compound & symmetry & system & method & remark & log₁₀ c$_{eq}$ (dissolved N atoms per host atom, T = 100 °C) & log₁₀ c$_{eq}$ (dissolved N atoms per host atom, T = 400 °C) & log₁₀ c$_{eq}$ (dissolved N atoms per host atom, T = 800 °C) \\
\hline
Hf & P63/mmc & N trapped at a vacancy, vacancies in equilibrium, under 1 bar each of NH3 and H2, if no compound forms & r2SCAN+rVV10 on rescaled r2SCAN geometries & not checked against measurements; a site further from the vacancy may bind it more; beyond the dilute limit, so only a formal value & 10.3 & 6.7 & 5.2 \\
V & Im-3m & interstitial N, under 1 bar of N2, if no compound forms & RPBE on rescaled r2SCAN geometries & the same calculation in r2SCAN missed its lab check on heats of solution; run without spin, though r2SCAN would give the crystal moments; beyond the dilute limit, so only a formal value & 28.9 & 14.2 & 7.4 \\